[HLE16] Pb3HgSeTe3 (space group Amm2, #38): hole mass (harmonic mean over directions) = 0.279 m_e
[GGA-PBEsol] Mg3Zn4O7 (space group R3m, #160): hole mass (harmonic mean over directions) = 0.815 m_e, shear modulus (Hill average) = 42.13 GPa, Young's modulus (Hill average) = 114.3 GPa, elastic constant C11 = 211.9 GPa, elastic constant C12 = 104.5 GPa
[r2SCAN+D4] LuInO2F2 (space group Pc, #7) (remark: doubtful): hole mass (harmonic mean over directions) = 1.592 m_e, energy of mixing from InOF and LuOF in the P21/c structure = 22.98 meV/atom
[TASK] SrCaHgF6 (space group Imm2, #44) (remark: doubtful): hole mass (harmonic mean over directions) = 3.831 m_e
[GGA-PBEsol] Ag4TiTeS3 (space group Cm): hole mass (harmonic mean over directions) = 1.000 m_e, shear modulus (Hill average) = 16.35 GPa, Young's modulus (Hill average) = 44.46 GPa, highest zone-centre vibration of the computed cell = 406.2 cm⁻¹, energy of mixing from Ag4TiTe4 and Ag4TiS4 in the I-42m structure = 5.385 meV/atom, Poisson's ratio (Hill average) = 0.359
[GGA-PBEsol] CuCdAlSe3 (space group Cm, #8) (remark: doubtful: the gap is so narrow that the bands may be inverted): hole mass (harmonic mean over directions) = 0.137 m_e
[HLE17] BeZnTe2 (space group Cm, #8): hole mass (harmonic mean over directions) = 0.366 m_e
[GGA-PBEsol] Ba4Sr2Te3S3 (space group Cm, #8): hole mass (harmonic mean over directions) = 0.427 m_e, shear modulus (Hill average) = 21.99 GPa, Young's modulus (Hill average) = 55.23 GPa, highest zone-centre vibration of the computed cell = 194.9 cm⁻¹, energy of mixing from Ba2SrS3 and Ba2SrTe3 in the P-3m1 structure = 57.41 meV/atom, Poisson's ratio (Hill average) = 0.256